Simulation summary

amorphous SiO$_{2}$ with 4.1 OH/nm², reaction O-H* + AlMe2(OiPr) → O-AlMe(OiPr)* + CH4 (AlMe2(OiPr) = isopropoxodimethylaluminium) at a full inhibitor layer of acetic acid (bound by AcOH + OH* → C2H3O2* + H2O; 3.4 per nm²), cell footprint 1.45 nm² by ωB97M-V//r²SCAN+rVV10 (remark: not checked against measurements; an unconfirmed saddle; one patch of a glass that a learned potential made; the slab has a lower form) -> apparent barrier (transition state vs. separated reactants) -0.13 eV, activation energy from the adsorbed state 1.33 eV, E$_{TS}$(inhibited) − E$_{TS}$(uninhibited), each at its best site 0.81 eV
amorphous InGaZnO4 (cooled at 3 K/ps), O atom (bonded to 1 In, 1 Ga and 1 Zn; 3.74 Å from the defect) at an O vacancy holding one H (charge +1; as H on metal; the missing O was bonded to 2 Ga and 2 Zn; nearest metals Zn at 1.6 Å, Zn at 2.2 Å, Ga at 2.3 Å, Ga at 2.6 Å and Ga at 3.5 Å) by HSE06 on r²SCAN geometries (remark: such values missed their lab check; a learned potential made the glass) -> ¹⁷O quadrupole coupling C_Q (eQV_zz/h) 5.29 MHz
clean (0001) facet of Ru, reaction Hf(OtBu)4 → Hf(OtBu)3* + OtBu* (Hf(OtBu)4 = tetrakis(tert-butoxo)hafnium) at a full inhibitor layer of acetic acid (bound by AcOH → C2H3O2* + ½ H2; 7.6 per nm²), less one molecule per cell,, supercell area 1.57 nm², p$_{gas}$ = 10 Pa by transition-state theory on optB88-vdW//r²SCAN+rVV10 (remark: not checked against measurements; from a constrained structure, not a true saddle; the final products' energy is unknown; with estimated vibrations) -> log10 of net reaction events per site per second at 150 °C, disregarding competing reactions -38.7, log10 of net reaction events per site per second at 250 °C, disregarding competing reactions -32.3, log10 of net reaction events per site per second at 350 °C, disregarding competing reactions -27.9